With r²SCAN, we obtain for MnP-type IrSi in Pnma (remark: doubtful: it includes the strain energy of another functional's geometry) a formation energy per atom of -0.73 eV/atom. In experiments on it, the formation enthalpy is -134 kJ/mol (298 K).

With RPBE, we obtain for Ag3IBr2 in P-3m1, #164 a formation energy per atom of -0.37 eV/atom.